Computed values

Ni (space group Fm-3m) by r2SCAN → lattice constant a 3.476 Å [experiment: a = 3.524 Å (fcc, 298 K)]
amorphous WO3 with 4.1 OH per nm² (a model of tungsten's native oxide), full inhibitor layer of trimethoxy(propyl)silane (bound by Si(nPr)(OMe)3 + H* → SiC5H13O2* + CH4O), 1.46 nm² cell, 2.0 molecules per nm² by rev-vdW-DF2//r2SCAN+rVV10 (remark: r2SCAN+rVV10 missed its lab check on layers' densities and losses; one patch of a glass that a learned potential made) → mean reaction energy per molecule -0.65 eV, reaction energy of putting back the most weakly held molecule -0.56 eV
Si-terminated CoSi$_2$(111) with an adlayer of F atoms, simulation cell of 1.12 nm² in the surface plane by optB88-vdW//rev-vdW-DF2 (remark: not checked against measurements; the surface itself rearranges) → mean formation energy per adsorbate (13.5 per nm², against F2(g)) -3.85 eV
TaCp(NH)(CO)2 adsorbed on N-terminated ε-TaN(10-11) by optB88-vdW//rev-vdW-DF2 (remark: the same calculation in rev-vdW-DF2 missed its lab check; some starts fell apart, so it may be short-lived) → formation energy (against Ta(s), CH4(g), H2O(g), NH3(g) and H2(g)) 3.18 eV
wurtzite aluminum nitride (space group P6$_3$mc, hexagonal), Ni$_{\mathrm{Al}}$, minimum-energy configuration at every charge state by r2SCAN (remark: not checked against measurements) → lowest principal value of the elastic dipole (positive if it expands the crystal) (charge -1, Fermi level at the valence band top) -2.4 eV, middle principal value of the elastic dipole (positive if it expands the crystal) (charge -1, Fermi level at the valence band top) 7.5 eV, highest principal value of the elastic dipole (positive if it expands the crystal) (charge -1, Fermi level at the valence band top) 9.8 eV
O-precovered Mo(110) (10.7 O per nm²) with adsorbed SiH$_3$, simulation cell of 1.12 nm² in the surface plane by RPBE//rev-vdW-DF2 (remark: the same calculation in rev-vdW-DF2 missed its lab check on clean surfaces; the layer rearranges into a higher form than its reference, and a lower one may exist; an adsorbed state may be short-lived; the layer has a lower arrangement that the search missed) → formation energy (against SiH4(g) and H2(g)) -0.56 eV, change in adsorption energy from the clean surface (positive if weaker) 1.04 eV
amorphous InGaZnO$_4$ with a low mass density of 4.75 g cm⁻³, Ga atom (bonded to 4 O at 1.83 to 1.91 Å), defect-free quenched configuration #4 by HSE06 on r2SCAN geometries (remark: such values missed their lab check; a learned potential made the glass; the sign means little, as η is near 1) → quadrupole coupling C_Q of ⁷¹Ga -16.4 MHz
freestanding HfO$_2$ membrane with (111) faces and 5 cation layers, derived from the cubic Fm-3m polymorph, at -3% biaxial strain, bare, held to its symmetry by PBEsol on r2SCAN+rVV10 geometries (remark: not checked against measurements; keeps its phase only while its symmetry is held) → surface energy (mean of both faces, relative to the equally strained crystal) 0.74 J/m², energy relative to the bulk monoclinic (P21/c) phase without strain 456.0 meV per cation, magnitude of the difference between its faces' vacuum levels 0.00 eV
gaseous RhMe2, name: dimethylrhodium by B2GP-PLYP-D3(BJ)//ωB97X-D3(BJ) (remark: not checked against measurements; a ground state's spin is unsure) → adiabatic ionization energy 7.97 eV
rock salt Al0.67Sc0.33N with Gd on 4.17% of the cation sites, stress-free, one quasi-random Al30Sc16Gd2N48 cell by LDA (remark: the same calculation in HSE06 missed its lab check; 4f levels left out) → calculated band gap (counting any defect levels) 0.85 eV
densified a-SiO$_2$, one HCl molecule, at one supercell's bottleneck, ringed by 11 Si and 11 O atoms and centred 1.39 Å from the nearest atom of the empty host, with a closest H–O contact of 2.03 Å by transition-state theory on r2SCAN+rVV10 (remark: not checked against measurements; the glass is a bond-switching model; for the intact gas, which may also react with the glass; uncertain by an order of magnitude or more; a real film may be far more permeable) → log10 of the permeability in mol/(m s Pa) (that cell's, dilute gas, 25 °C) -68.8, log10 of the permeability in mol/(m s Pa) (that cell's, dilute gas, 200 °C) -48.9, log10 of the permeability in mol/(m s Pa) (that cell's, dilute gas, 400 °C) -38.8, log10 of the permeability in mol/(m s Pa) (that cell's, dilute gas, 900 °C) -28.5
the reaction Ir(cod)* → Ir(cyclo[CCH2CH2CHCHCH2CH2CH])* + H* on Ir(211), cod: 1,5-cyclooctadiene by rev-vdW-DF2 (remark: this method missed its lab check) → activation barrier from the adsorbed reactant 0.16 eV
amorphous In-Ga-Zn oxide (In:Ga:Zn = 1:1:4), O atom (bonded to 1 In, 1 Ga and 2 Zn; 3.19 Å from the defect) at an O vacancy holding one H (charge +1; as H on metal; the missing O was bonded to 1 Ga and 2 Zn; nearest metals Ga at 1.7 Å, Zn at 1.9 Å, Zn at 2.9 Å, Ga at 3.4 Å and Zn at 3.4 Å) by r2SCAN (remark: such values missed their lab check; a learned potential made the glass) → quadrupole coupling C_Q of ¹⁷O -2.91 MHz, field-gradient asymmetry η 0.48
gas-phase reaction BPh3 → BPh2 + Ph by a collision-limit estimate on CCSD(T)//PBE0-D3(BJ) (remark: not checked against measurements) → log10 of an upper bound on the high-pressure rate constant in s⁻¹ (200 °C) -32.9, log10 of an upper bound on the high-pressure rate constant in s⁻¹ (300 °C) -23.4, log10 of an upper bound on the high-pressure rate constant in s⁻¹ (400 °C) -16.8
dissociation of adsorbed CH$_3$N into adsorbed CH$_2$N and an adsorbed H atom on Al-terminated γ-TiAl(110) by harmonic transition-state theory on rev-vdW-DF2 (remark: this method missed its lab check on barriers) → log10 of the forward rate constant in s⁻¹ (200 °C) 2.7, log10 of the forward rate constant in s⁻¹ (300 °C) 4.3, log10 of the forward rate constant in s⁻¹ (400 °C) 5.5, log10 of the backward rate constant in s⁻¹ (300 °C, per site at unit coverages) 2.8
gaseous PCl2(NEt2)⁻, doublet, anion of: dichloro(diethylamino)phosphine by ωB97X-D3(BJ) → shortest P-Cl distance (center to ligand) 2.451 Å, longest P-Cl distance (center to ligand) 2.479 Å, P-N distance 1.669 Å, Cl-P-Cl angle 173 degrees, Cl-P-N angle 93 degrees